Within DFT-PBEsol, a (10-10)-oriented surface of ScPd2In2 (P-3m1) (11.8 Å film) is found to have a work function φ of 4.52 eV.

Within DFT-PBEsol, the (100) surface of SrRhCoAs2 (I-4m2) (3.9 Å film) is found to have a work function φ of 4.52 eV.

A (100) film of BaSr8Ca4 (about 7 Å thick (on the ordered crystal's own axes), with Li for the outermost Ca) was studied in hybrid DFT (HSE06), where its work function φ equals 2.57 eV.

A (11-20)-oriented surface of Ni2AgCuIn2 (P3m1) (4.3 Å film) was studied in DFT (LDA), where its work function φ equals 4.36 eV.

Within HISS, a (11-20)-oriented slab of IrCo2Ni (about 8 Å thick, with Ru for the outermost Co) (remark: doubtful: the run may have ended in a false, metastable or unconverged electronic or spin state) is found to have a work function φ of 4.35 eV.

A (1 1 0)-oriented surface of V5Al4 (I4/mmm) (6.1 Å film) was studied in HISS, where its work function φ equals 4.57 eV.

Within r2SCAN+SOC, a (0 0 1)-oriented surface of YRu4Sn6 (I-42m) (4.9 Å film) is found to have a work function φ of 4.61 eV.

A (1 1 0)-oriented surface of MgGa2 (I4/mmm) (8.6 Å film) was studied in hybrid DFT (HSE06) (remark: doubtful), where its work function φ equals 3.81 eV.

Within DFT (r2SCAN), a (1 0 1)-oriented surface of TiPtAu (P4/nmm) (9.3 Å film) is found to have a work function φ of 4.92 eV.

A (11-20)-oriented surface of NiCuAl3 (R3m) (8.3 Å film) was studied in r2SCAN+rVV10, where its work function φ equals 4.38 eV.

Within DFT-PBEsol, a (1 1 0)-oriented surface of Hf3Fe2Cu (P4/mmm) (4.4 Å film) is found to have a work function φ of 3.95 eV.

Within DFT-PBEsol, a (11-20)-oriented surface of Hf2ZrNbN4 (R-3m) (7.9 Å film) is found to have a work function φ of 3.47 eV.